First-principles data

compound & case & theory & remark & result \\
\hline
*Ni(CH2CHCH2)2 → *Ni(CH2CHCH2)(CH2CHCH) + *H on NiAl(100) (Al-terminated) & - & r2SCAN+rVV10//rev-vdW-DF2 & this method puts whole depositions too far uphill & reaction energy (each species adsorbed separately) -0.78 eV \\
TeO2 with an amorphous structure & reaction Te-O + H2O → Te-OH + H-O of one molecule with one Te-O bond, attack at the Te of one TeO4 unit, 1.86 Å bond taken as typical, leaving O shared by 2 Te with a bridging angle of 156° & PBE0-D3(BJ) on r2SCAN+rVV10 geometries & the same calculation in r2SCAN+rVV10 missed its lab check on reaction energies; a learned potential made the glass & reaction energy (from the free gas and the empty glass, negative if favourable) 0.22 eV \\
AlN(10-10) with NH2 on every surface Al and H on every surface N, one per atom & reaction N-AlEt2* + NH2 → N-AlEt(NH2)* + Et (ligand's substitution by a radical; following N-H* + AlEt3 → N-AlEt2* + C2H6; the grafted Al is bonded to one N and one NH2 of the surface), cell cross-section 0.93 nm² parallel to the surface & ωB97M-V//r2SCAN+rVV10 & not checked against measurements & reaction energy (from the separated reactants to the separated products) -1.51 eV \\
clean (110) surface of RuO2 & etch step ClF3(g) → ClF (near the surface, with no covalent bond to it) + 2 F (each on 1 Ru) (ClF3 breaking its Cl-F bond), simulation cell with a 1.18 nm² cross-section parallel to the surface & r2SCAN+rVV10 & not checked against measurements; r2SCAN+rVV10's magnetism here may be an artefact & reaction energy (from the separated reactants to the product) -4.69 eV \\
the reaction Pt(PF3)* → Pt* + PF3* on Si-terminated PtSi(011) (axes b < a < c) precovered with 10.1 Si per nm² & 1.58 nm² cell & RPBE//rev-vdW-DF2 & this method puts whole depositions too far uphill; the surface itself rearranges & reaction energy (each species adsorbed separately) 0.82 eV \\
hydroxylated monoclinic HfO2(001), with 7.6 bridging OH per nm² & reaction O-H* + O-Sn(NMe2)3* → (O)2Sn(NMe2)2* + HNMe2 (later ligand exchange; following O-H* + Sn(NMe2)4 → O-Sn(NMe2)3* + HNMe2; the grafted Sn is bonded to two O and one OH of the surface), calculated in a cell of 1.06 square nanometers & rev-vdW-DF2//r2SCAN+rVV10 & not checked against measurements & reaction energy (to the separated products) 0.39 eV; reaction energy (to the adsorbed products, before desorption) -0.69 eV; desorption energy of the gaseous product 1.08 eV \\
Ni(CH3N(CH3)CH2C(CH3)O)* → Ni* + CH3N(CH3)CH2C(CH3)O* on the Al-terminated Ni2Al3(10-11) surface & - & RPBE//rev-vdW-DF2 & this method puts whole depositions too far uphill & reaction energy (each species adsorbed separately) -0.24 eV \\
reaction Al(CH3CH(CH2)CH3)2(hfac)* → Al(CH3CH(CH2)CH3)(hfac)* + CH3CH(CH2)CH3* on Al/Cu-terminated η2-CuAl(001) (axes b < c < a) & hfac: hexafluoroacetylacetonate & optB88-vdW//rev-vdW-DF2 & this method puts whole depositions too far uphill & reaction energy (each species adsorbed separately) -0.77 eV \\
the reaction CHCHCHCHCCHCH* + O* → CHCHCCHCHCHC* + OH* on Rh(100) & - & optB88-vdW//rev-vdW-DF2 & not checked against measurements & reaction energy (each species adsorbed separately) -0.13 eV \\
elementary step CH3CH2I* → C2H5* + I* on the Ru(0001) surface precovered by 1.9 chd nm⁻² & 1.59 nm² cell, chd: 1,3-cyclohexadiene & r2SCAN+rVV10//rev-vdW-DF2 & not checked against measurements & reaction energy (each species adsorbed separately) -1.68 eV \\
the reaction HfF3* → HfF2* + F* on Si-terminated HfSi(210) (axes b < c < a) & - & optB88-vdW//rev-vdW-DF2 & this method puts whole depositions too far uphill & reaction energy (each species adsorbed separately) 0.70 eV \\
OH-covered a-Ta2O5 with 4.7 OH nm⁻² & reaction O-H* + O-TaCl4* → (O)2TaCl3* + HCl (later ligand exchange; following O-H* + TaCl5 → O-TaCl4* + HCl; the grafted Ta is bonded to one O of the surface; one surface proton has also moved), cell cross-section 1.27 nm² parallel to the surface & r2SCAN+rVV10 & not checked against measurements; may be largely strain; one patch of a glass that a learned potential made & reaction energy (to the separated products) 0.47 eV; reaction energy (to the adsorbed products, before desorption) 0.48 eV \\
*Ir(CH2CHCH2) → *Ir + *CH2CHCH2 on Ir(100) & - & optB88-vdW//rev-vdW-DF2 & this method puts whole depositions too far uphill & reaction energy (each species adsorbed separately) -0.04 eV \\
the reaction (Cp)* → CHCHCHCHCH* on Pt(111) & - & RPBE//rev-vdW-DF2 & not checked against measurements & reaction energy (each species adsorbed separately) 0.45 eV \\
β-phase Si3N4 (0001) surface functionalized with NH2 at 6.0 groups/nm² and NH at 6.0 groups/nm² & etch step (*N)2Si(OH)2 + H2O(g) + H2O(g) → (*N)Si(OH)3 + *NH + H2O(g) (H2O breaking the Si-N back bond, with a second H2O as the proton's relay; once the site has reacted with 1 H2O; the site also has a dative bond to *NH2), computational cell spanning 1.50 nm² in the surface plane & HSE06-D3(BJ)//r2SCAN+rVV10 with a ωB97M-V cluster correction & not checked against measurements; includes the relief of any strain from the step before; other bonds change too & reaction energy (from the separated reactants to the separated products) -1.03 eV; reaction energy (from the separated reactants to the adsorbed products, before desorption) -1.74 eV \\
Ge(111), with one H on each top Ge atom & etch step (*Ge)GeCl3 → *GeCl + GeCl2(g) (GeCl2 leaving), 1.25 nm² cell & RPBE//r2SCAN+rVV10 & r2SCAN+rVV10 missed its lab check on desorption & reaction energy (to the separated products) 0.18 eV; desorption energy of the gaseous product -0.06 eV \\
amorphous La2Si2O7 & reaction Si-O + H2 → Si-H + H-O of one molecule with one Si-O bond, at one 1.63 Å bond picked for a low transition state, with the attacked Si bonded to 4 O, and the leaving O to 1 Si and 2 La at angles of 99° and 124° to the bond & PBE0-D3(BJ) on r2SCAN+rVV10 geometries & the same calculation in r2SCAN+rVV10 missed its lab check on reaction energies; a learned potential made the glass; other bonds change too; the search is unsure in glasses with a metal; includes a lasting rearrangement of the glass & reaction energy (from the free gas and the empty glass, negative if favourable) 0.56 eV \\
reaction SiCH3* + H* → CH4* + Si* on Sc/Si-terminated ScSi(010) (axes c < a < b) & - & optB88-vdW//rev-vdW-DF2 & not checked against measurements & reaction energy (each species adsorbed separately) -0.33 eV \\
elementary step SiH2I2* → SiHI2* + H* on tetragonal MoSi2(112) (Si termination) with (CH3)3CN pre-adsorbed at 2.4 per nm² & 1.65 nm² of surface per periodic cell & optB88-vdW//rev-vdW-DF2 & not checked against measurements & reaction energy (each species adsorbed separately) -1.02 eV \\
adsorbed CH3NC(CH2)N → adsorbed CH3NC(CH)N + adsorbed H on θ-CuAl2(101) with Al/Cu termination & - & r2SCAN+rVV10//rev-vdW-DF2 & not checked against measurements & reaction energy (each species adsorbed separately) -0.26 eV \\
reaction Hf(CH3OH)(MeCp)2N* → Hf(MeCp)2N* + CH3OH* on Hf/N-terminated HfN(100) & - & RPBE//rev-vdW-DF2 & this method puts whole depositions too far uphill; an adsorbate's ring lies on the surface, and has nearly left its metal & reaction energy (each species adsorbed separately) -0.39 eV \\
organosilicate glass (SiCOH) with CH3/Si = 1 (Si22C22O33H66 model) & reaction Si-O + H2S → Si-SH + H-O of one molecule with one Si-O bond, one representative site, d(Si–O) = 1.61 Å, ∠Si–O–Si = 149°, attacked Si bound to 3 O + 1 C, leaving O to 2 Si & PBE0-D3(BJ) on r2SCAN+rVV10 geometries & the same calculation in r2SCAN+rVV10 missed its lab check on reaction energies; the glass is a bond-switching model & reaction energy (from the free gas and the empty glass, negative if favourable) 0.92 eV \\
the reaction SiF2* → SiF* + F* on Si/Ti-terminated C54-TiSi2(131) (axes a < b < c) & - & optB88-vdW//rev-vdW-DF2 & not checked against measurements & reaction energy (each species adsorbed separately) -0.37 eV \\
amorphous Al2SiO5 & reaction Si-O + H2 → Si-H + H-O of one molecule with one Si-O bond, at one 1.57 Å bond picked for a low transition state, with the attacked Si bonded to 4 O, and the leaving O to 1 Si and 1 Al at an angle of 121° to the bond & rev-vdW-DF2 on r2SCAN+rVV10 geometries & the same calculation in r2SCAN+rVV10 missed its lab check on reaction energies; a learned potential made the glass; the search is unsure in glasses with a metal; the attacked bond doesn't fully break & reaction energy (from the free gas and the empty glass, negative if favourable) 0.85 eV \\
dissociation of adsorbed Mo(N(CH3)2)4(NH3) into adsorbed Mo(N(CH3)2)4 and adsorbed NH3 on Mo/N-terminated β-Mo2N(001) & - & optB88-vdW//rev-vdW-DF2 & this method puts whole depositions too far uphill; the program warned about an electronic state & reaction energy (each species adsorbed separately) -0.95 eV \\
LaAlO3 with an amorphous structure & reaction Al-O + H2S → Al-SH + H-O of one molecule with one Al-O bond, at one 1.73 Å bond chosen for a low-energy saddle point, where the Al under attack has 4 O neighbours and the leaving O has 2 Al and 1 La, its other bonds lying at 114° and 138° to this one & rev-vdW-DF2 on r2SCAN+rVV10 geometries & the same calculation in r2SCAN+rVV10 missed its lab check on reaction energies; a learned potential made the glass; other bonds change too; the search is unsure in glasses with a metal; the attacked bond doesn't fully break; includes a lasting rearrangement of the glass & reaction energy (from the free gas and the empty glass, negative if favourable) 0.32 eV \\
Cl-covered RuAl(110) (4.0 Cl/nm² on the terrace) & etch step *RuCl3 + *Cl → RuCl4(g) (the Ru is an adatom, and takes Cl from the terrace), simulation cell with a 1.00 nm² cross-section parallel to the surface & rev-vdW-DF2//r2SCAN+rVV10 & not checked against measurements; a structure isn't fully relaxed; its electronic state is in doubt; r2SCAN+rVV10's magnetism here may be an artefact; the open-shell product is less sure & reaction energy (to the separated products) 5.47 eV; desorption energy of the gaseous product 5.97 eV \\
otherwise adsorbate-free GaN(10-10) surface & reaction CH3* + H* → CH4(g) (recombinative desorption) at two bonded surface atoms (In-CH3 and N-H), cell cross-section 1.32 nm² parallel to the surface & RPBE//r2SCAN+rVV10 & not checked against measurements & reaction energy (to the separated products) 1.41 eV; reaction energy (to the adsorbed products, before desorption) 1.49 eV; desorption energy of the gaseous product -0.08 eV \\
dissociation of adsorbed CHCHCHCHC into adsorbed CHCHCH and CHC on the Si-terminated Mo5Si3(110) surface & - & r2SCAN+rVV10//rev-vdW-DF2 & not checked against measurements & reaction energy (each species adsorbed separately) 0.20 eV \\
otherwise H-terminated Si(001)-(2×1) & reaction Ga(CH3)2* + H* → GaCH3* + CH4(g) (elimination from an adsorbed fragment; the group's CH3 leaves with the other site's H, and its Ga atom bonds to that site) at the two atoms of one dimer (Si-Ga(CH3)2 and Si-H), calculated in a cell of 2.36 square nanometers & HSE06-D3(BJ)//r2SCAN+rVV10 with a ωB97M-V cluster correction & not checked against measurements & reaction energy (to the separated products) 1.11 eV; reaction energy (to the adsorbed products, before desorption) 0.93 eV; desorption energy of the gaseous product 0.17 eV \\
a-SiO2 surface with an areal OH density of 4.1 × 10¹⁴ cm⁻² & reaction O-H* + O-In(OH)2* → (O)2In(OH)* + H2O (condensation; following O-H* + InMe3 → O-InMe2* + CH4 and then O-InMe2* + H2O → O-InMe(OH)* + CH4 and then O-InMe(OH)* + H2O → O-In(OH)2* + CH4; the grafted In is bonded to one O and one OH of the surface), calculated in a cell of 1.45 square nanometers & r2SCAN+rVV10 & not checked against measurements; one patch of a glass that a learned potential made & reaction energy (to the separated products) 1.00 eV; reaction energy (to the separated products, at the best site found) 0.89 eV; reaction energy (to the adsorbed products, before desorption) 0.05 eV; desorption energy of the gaseous product 0.95 eV \\
reaction TiCpCl3* + H* → TiCl3* + CpH* on Si/Ti-terminated Ti5Si3(0001) & - & optB88-vdW//rev-vdW-DF2 & this method puts whole depositions too far uphill; the program warned about an electronic state & reaction energy (each species adsorbed separately) -0.27 eV \\